Calculated properties

With r2SCAN on r2SCAN+rVV10 geometries, we obtain for a surface O atom (bonded to 3 Zr, and to Ti of the adsorbate; 0.4 Å below the adsorbate-free surface's top heavy atom) beside intact adsorbed Ti(NMe2)4 on bare m-ZrO2(-111) surface (adsorption density 0.75 nm⁻²) a ground-state QTAIM charge of O of -1.37 e and a Bader charge of O with the core hole (hole charge included) of -0.84 e.
Calculations on Cl on O's site next to Ga on Al's site in alpha-Al2O3 in R-3c (charge -1) with r²SCAN yield a net atomic charge from Bader analysis for one O atom 3.0 Å from the center of the defect of -1.64 e, a net atomic charge from Bader analysis for one Al atom 3.2 Å from the center of the defect of 2.50 e, a net atomic charge from Bader analysis for one Al atom 3.4 Å from the center of the defect of 2.52 e, an average Bader charge of 2 O atoms 3.6 Å from the defect center of -1.67 e, an average Bader charge of 2 O atoms 3.9 Å from the defect center of -1.69 e and a net atomic charge from Bader analysis for one O atom 4.1 Å from the center of the defect of -1.68 e.
Calculations on Al on Zr's site next to Y on Hf's site in HfZrO4 in Pc (polar orthorhombic phase, Hf and Zr in alternate (001) planes, charge 0) with r²SCAN yield a net Bader charge of one oxygen atom located 3.2 Å from the center of the defect, for the lower-valued of 2 kinds of site there of -1.40 e, an O QTAIM charge (single atom, 3.2 Å from the defect centre, higher-valued of 2 site types there) of -1.28 e, a net atomic charge from Bader analysis for one O atom 3.4 Å from the center of the defect of -1.34 e, a net atomic charge from Bader analysis for one O atom 3.5 Å from the center of the defect of -1.45 e, a net atomic charge from Bader analysis for one O atom 3.6 Å from the center of the defect of -1.33 e and a net atomic charge from Bader analysis for one Hf atom 3.8 Å from the center of the defect of 2.65 e.
Calculations on an O atom (in C5O5W; bonded to C; O-C 1.14 Å; one of 2 alike) of the adsorbed product of the step W(CO)6 → W(CO)5* + CO on hydroxylated monoclinic HfO2(-111), with 2.3 terminal OH and 2.3 bridging OH per nm² (coverage 0.76 per nm²) with r2SCAN on r2SCAN+rVV10 geometries (remark: the product may have lower forms) yield a ground-state QTAIM charge of O of -1.14 e, a Bader charge of O with the core hole (hole charge included) of -0.69 e, a ΔN_Bader of the adsorbate (core-hole state minus ground state, overestimates charge transfer) of 0.15 and a full span of initial-state O 1s XPS shifts within the set of like atoms (highest − lowest) of 0.15 eV.
With r2SCAN on r2SCAN+rVV10 geometries, we obtain for a surface O atom (bonded to Zn, and to Mo of the adsorbate; 0.9 Å above the adsorbate-free surface's top heavy atom) beside intact adsorbed MoF6 on fluorinated wurtzite ZnO(10-10), with 11.9 F per nm² (coverage 0.75 per nm²) (remark: the surface is metastable, as it has a lower form; partly dissociated, with a bond stretched by over 18%; at best metastable, as a reacted form is lower; a bond of the surface opens) a ground-state QTAIM charge of O of -0.79 e.
With r2SCAN on r2SCAN+rVV10 geometries, we obtain for an O atom (bonded to H, and to Si of the surface; donating an H bond to O) of intact adsorbed OH on a-SiO2 (4.1 OH/nm²) (adsorption density 0.69 nm⁻²) (remark: one small patch, and a learned potential made the glass; the surface is metastable, as it has a lower form; a bond of the surface opens) a ground-state QTAIM charge of O of -1.51 e, a Bader charge of O with the core hole (hole charge included) of -1.01 e and a ΔN_Bader of the adsorbate (core-hole state minus ground state, overestimates charge transfer) of 0.21.
Calculations on a surface O atom (bonded to 2 Ta, and to Al of the adsorbate; 1.9 Å below the adsorbate-free surface's top heavy atom) beside the adsorbed product of the step O-H* + AlMe2Cl → O-AlMeCl* + CH4 on a-Ta2O5 (4.7 OH/nm²) (adsorption density 0.79 nm⁻²) with r2SCAN on r2SCAN+rVV10 geometries (remark: one small patch, and a learned potential made the glass; the surface is metastable, as it has a lower form; the product may have lower forms) yield a ground-state QTAIM charge of O of -1.34 e and a Bader charge of O with the core hole (hole charge included) of -0.81 e.
Calculations on a surface O atom (bonded to H and 2 Ti; 1.2 Å below the adsorbate-free surface's top heavy atom) beside reacted NF3 (split into NO (with O from the slab, with no bond to the surface) and 3 × F (on Ti)) on hydroxyl-covered anatase TiO2(001) with a terminal OH density of 4.7 × 10¹⁴ cm⁻² (adsorption density 0.78 nm⁻²) with r2SCAN on r2SCAN+rVV10 geometries (remark: the real surface's full reconstruction is left out; other products may be lower) yield a ground-state QTAIM charge of O of -1.26 e and a Bader charge of O with the core hole (hole charge included) of -0.84 e.
With r²SCAN, we obtain for Mg on Ga's site next to Si on Ga's site in beta-Ga2O3 in C2/m (charge 0, on the Ga site with 6 O at 1.94 to 2.07 Å and the Ga site with 4 O at 1.84 to 1.87 Å) a net atomic charge from Bader analysis for one O atom 0.8 Å from the center of the defect of -1.52 e, a net Bader charge of one oxygen atom located 2.2 Å from the center of the defect, for the lower-valued of 2 kinds of site there of -1.48 e, an O QTAIM charge (single atom, 2.2 Å from the defect centre, higher-valued of 2 site types there) of -1.35 e, a net atomic charge from Bader analysis for one O atom 2.3 Å from the center of the defect of -1.34 e, a net Bader charge of one gallium atom located 2.7 Å from the center of the defect, for the lower-valued of 2 kinds of site there of 1.92 e and a Ga QTAIM charge (single atom, 2.7 Å from the defect centre, higher-valued of 2 site types there) of 1.99 e.